CH3OH* → CH2OH* + H* on Mo(110) precovered with 3.6 PF3/nm², A = 1.12 nm²; harmonic transition-state theory on rev-vdW-DF2 (remark: this method missed its lab check on clean surfaces' barriers; any barrier to entering the layer is left out); log10 of the unblocked reaction probability per gas-surface encounter at 300 °C (no blocking by the layer): -0.3
glassy GeS2, reaction S-S + CH3OH → S-OCH3 + H-S of one molecule with one S-S bond, representative 2.05 Å S–S bond, attacked S with 1 S + 1 Ge neighbours, leaving S with 1 S + 1 Ge at 101° to the bond; r²SCAN+rVV10 (remark: barely checked against measurements; a learned potential made the glass; probably about 0.2 eV too low, to judge by coupled cluster on molecules; the highest of 2 saddles); energy of the transition state with respect to the separated reactants (free molecule and glass): 2.42 eV; reaction barrier measured from the molecule's most stable state beside the bond: 2.71 eV
Si (silicon), Ga_Si-Al_Si, spin state with total moment 1 μB for defect charge -1 and 0 μB for defect charge -2; r2SCAN (remark: the pair isn't bound at some charges; such values missed their lab check); lattice relaxation energy in charge state -1, starting from the relaxed structure of charge state -2: 0.16 eV; Huang–Rhys factor S for relaxation in charge state -1 from the geometry of charge state -2: 6.8; effective phonon frequency ħΩ for charge state -1 in the -1/-2 configuration coordinate diagram: 24 meV; lattice relaxation energy in charge state -2, starting from the relaxed structure of charge state -1: 0.18 eV; Huang–Rhys factor S for relaxation in charge state -2 from the geometry of charge state -1: 6.6; effective phonon frequency ħΩ for charge state -2 in the -1/-2 configuration coordinate diagram: 27 meV
Ni(CH2CHCH2)2 on Ni/Si-terminated NiSi(111) with 5.2 preadsorbed I atoms/nm², A = 1.16 nm²; rev-vdW-DF2 (remark: this method missed its lab check on clean surfaces; the layer rearranges into a higher form than its reference, and a lower one may exist); energy of adsorption (negative = exothermic): -0.99 eV; ΔΔE_ads vs. clean surface (positive = weaker binding): 2.21 eV
antiferrodistortive strontium titanium oxide, Co_Ti defect, q = -2, S = 3/2, approximately Ci symmetry; HSE06 (remark: some of the distortion may be the host's own); combined contribution of all cobalt atoms to the net spin magnetisation: 2.72 electrons; combined contribution of all oxygen atoms to the net spin magnetisation: 0.23 electrons; combined contribution of all strontium atoms to the net spin magnetisation: -0.01 electrons; combined contribution of all titanium atoms to the net spin magnetisation: 0.06 electrons
fluorinated bixbyite In2O3(111) bearing 3.4 F per nm² in bridging sites, recoil ejection of F from the surface, θ = 50° from the outward normal, φ random over open azimuths, highest atom F with 2 F-In surface bonds, 1.78 nm² cell, T = 0 K; r²SCAN molecular dynamics (remark: not checked against measurements; a weaker kick sends it skimming sideways, and might free it in the end; from the kinematics of one elastic head-on hit from behind, so not a sputtering threshold); binary-collision lower limit on the He ion energy needed for the threshold recoil: 16.3 eV; binary-collision lower limit on the Ne ion energy needed for the threshold recoil: 9.36 eV; binary-collision lower limit on the Ar ion energy needed for the threshold recoil: 10.7 eV; binary-collision lower limit on the Kr ion energy needed for the threshold recoil: 15.5 eV; binary-collision lower limit on the Xe ion energy needed for the threshold recoil: 21.2 eV; minimum electron kinetic energy needed to reach the recoil threshold: 75.4 keV
amorphous InGaZnO_x (In/Ga/Zn molar ratio 1/4/1), O atom (bonded to 3 Ga; 3.94 Å from the defect) at interstitial H (charge -1; as a hydroxyl; nearest metals Ga at 2.3 Å, Ga at 2.4 Å, Ga at 2.6 Å, Ga at 2.7 Å and Ga at 2.8 Å); r2SCAN (remark: such values missed their lab check; a learned potential made the glass; metals trap two of the electrons, and in HSE06 such forms are almost never as stable as charge +1; includes a lasting rearrangement of the glass); ¹⁷O quadrupolar coupling constant C_Q: 5.57 MHz; η (EFG): 0.13
tetragonal germanium oxide, Ir_Ge defect, charge +1, spin 1, about D2h symmetry, nucleus: O with 3 Ge at 1.88 to 1.92 Å, 3.46 Å from the atom with the most spin, mean of 4 alike; r²SCAN on HSE06 geometries; e²qQ/h for ¹⁷O: 7.89 MHz; site spin magnetisation (Voronoi-cell integration): 0.006 electrons
AlN (aluminum nitride), H_i-Ti_Al, spin state with total moment 0 μB for defect charge 0 and 1 μB for defect charge -1; DD-r²SCAN; ΔQ (0/-1): 0.89 amu^½ Å; peak atomic displacement for the 0/-1 charge-state pair: 0.09 angstrom
substitutional magnesium on an zirconium site in a-Cu50Zr50, sample mean, one value per site; RPBE on r²SCAN geometries (remark: not checked against measurements; a learned potential made the glass; only 1 site gave a value; sites were chosen for an easy hop of the host's atom); Eb(solute–V_Zr), neighbouring pair, positive for attraction: -0.01 eV; vacancy exchange barrier with a neighboring Zr vacancy: 0.35 eV
Ni (nickel) (space group Fm-3m, #225), (775) facet, vicinal to (111), no surface reconstruction; RPBE on rescaled PBEsol geometries (remark: not checked against measurements); surface energy per unit area: 1.8 J m-2; vs experiment: Ni (Fm-3m): mean surface energy 1.86 J/m²
monolayer BN on a polar monolayer of CuBiP2Se6, √7×√7 on 1×1 cells, rotated by 19°, the polar layer strained to fit, the polar layer's dipole towards BN, which lies on its side with the Cu; rev-vdW-DF2 (remark: not checked against measurements; sensitive to the choice of valence shells); energy per unit area required to separate the layers: 16.09 meV/Å²; interlayer spacing d (between the facing atomic planes): 3.420 angstrom
TiSi2 (space group Cmcm), interstitial S, another low site, S next to 3 Si and 2 Ti, 1.36 Å from the nearest ideal Si site; RPBE on rescaled r²SCAN geometries (remark: not checked against measurements); energy above the r2SCAN ground-state configuration (S coordinated by 3 Si and 2 Ti, ZPE not included): -0.02 eV
fluorinated ZnO(10-10) (wurtzite) with F at 11.9 per nm², surface F atom (bonded to Zn; 2.4 Å below the adsorbate-free surface's top heavy atom) beside reacted SiCl4 (split into Cl3Si (on O) and Cl (on Zn)), 0.75 nm⁻² coverage; PBEsol ΔSCF on r²SCAN+rVV10 geometries (remark: its lab check passed, but had no case like this; the surface is metastable, as it has a lower form; other products may be lower); F 1s BE (vs. E_vac of the adsorbate-free surface, one-point calibration to experiment): 690.68 eV
ML SnTe (structure type: SnS), at +2% strain along the armchair axis with the other axis held, in a form that is relaxed from a start with the two planes slid opposite ways, and the metals close together between the chalcogens, on the polar form's lattice; PBEsol (remark: not checked against measurements); ΔE vs. the polar structure: 220.74 meV per 4-atom cell
the reaction Rh(acac)(cod)* + O* → Rh(acac)* + cyclo[CH(O)CH2CH2CHCHCH2CH2CH]* on Rh(211), acac: acetylacetonate, cod: 1,5-cyclooctadiene; r²SCAN+rVV10//rev-vdW-DF2 (remark: this method puts whole depositions too far uphill; the slab's lower magnetic state isn't used); ΔEr (each adsorbed species calculated separately): 0.19 eV
BAs (F-43m) with a substitutional beryllium concentration of 2.3×10²¹ cm⁻³ (6.25% of the boron sublattice), periodically doped with neutral impurities, r2SCAN cell parameters from before doping, excluding SOC; HSE06 on r²SCAN geometries (remark: this method missed its lab check); calculated doped-minus-undoped band gap difference using the host-like band edges: -0.149 eV
hydroxylated (111)-oriented slab of bixbyite Y2O3 with 3.1 bridged OH groups per nm², C atom (in CH3O3S; bonded to 3 H and S) of the adsorbed product of the step OH* + MeSO3H → O3SMe* + H2O, 0.52 nm⁻² coverage; r²SCAN ΔSCF on r²SCAN+rVV10 geometries (remark: its lab check passed, but had no case like this; the product may have lower forms); C 1s BE (vs. E_vac of the adsorbate-free surface, one-point calibration to experiment): 290.79 eV
cubic SrTiO3 (Pm-3m) with Hf on 3.7% of the Ti sites (6.2×10²⁰ cm⁻³), periodic array of neutral dopants, at the undoped r2SCAN lattice; r2SCAN (remark: not checked against measurements; forms that distort the whole host were lower); average linear lattice strain if the cell were allowed to relax: 0.192 %; solute lattice expansion coefficient (linear strain per solute number density): 3.09 Å3; calculated Eg(strained) − Eg(unstrained) for the dopant-induced lattice strain alone: -0.013 eV
short-circuited Mo(110)/wurtzite Al0.67Sc0.33N(0001)/Mo(110) capacitor, 8 cation planes thick, ordered alloy with zigzag chains of the rarer cation, bcc Mo strained to fit the film, single domain, with Ti in place of the metal of the electrode's first plane at its top interface, polarized toward the top interface; r²SCAN+rVV10 (remark: not checked against measurements; an interface reacted); polarisation along the film normal at mid-thickness as a proportion of its bulk value: 100 %
α-cristobalite SiO2(101) slab bearing 4.9 single silanols (≡Si-OH) per square nanometer of surface, gain peak (mostly the O-H stretch of hydrogen-bonded OH bonded to Si) in the infrared difference spectrum (after less before, reacting groups only, field normal to the surface, 20 cm-1 line width) of the step O-HfCl3* + H2O2 → O-HfCl2(OOH)* + HCl (earlier: HfCl4 binds at O-H and loses Cl as HCl), simulation cell of 1.6 nm²; r²SCAN+rVV10 (remark: such values missed their lab check in r2SCAN+rVV10; the product may have lower forms); harmonic vibrational frequency: 3552 cm⁻¹
clean Pt(111) surface, one impact of a neutral 4 eV Xe atom, impact at 45° to the surface normal on a slab at 0 K, incoming line at perpendicular distances of 0.89 and 1.11 Å from two uppermost Pt atoms, depth positive below the highest host atom and negative above; r²SCAN molecular dynamics (remark: one trajectory, not a mean); kinetic energy (KE) of the bombarding particle after 1.3 fs: 4.06 eV; kinetic energy (KE) of the bombarding particle after 27.2 fs: 4.10 eV; kinetic energy (KE) of the bombarding particle after 53.6 fs: 4.12 eV; kinetic energy (KE) of the bombarding particle after 80.1 fs: 4.03 eV; kinetic energy (KE) of the bombarding particle after 107.2 fs: 3.65 eV; kinetic energy (KE) of the bombarding particle after 136.4 fs: 2.43 eV
single P atom adsorbed on monolayer 1T-PtSe2; r²SCAN+rVV10 (remark: this method missed its lab check on barriers; the adatom is metastable, as it's lower once it enters or rearranges the surface; it may sink or react before it hops); hopping diffusion barrier E_hop along the lowest-barrier direction: 1.129 eV
monoclinic zirconium oxide (space group P2_1/c, #14), Si_Zr-Si_Zr, charge -1, spin 1/2, about C1 symmetry, nucleus: Zr with 7 O at 2.02 to 2.29 Å, 3.26 Å from the atom with the most spin; DD-PBE0 on HSE06 geometries (remark: hardly checked against measurements for such a metal; this charge is never the stable one; much of the isotropic part may be the PAW potential's error; the isotropic part is numerically unsure by about 3 MHz; the orbital term is left out, and may be large; the isotropic part lacks core polarization); isotropic component of the ⁹¹Zr hyperfine tensor: 21.9 MHz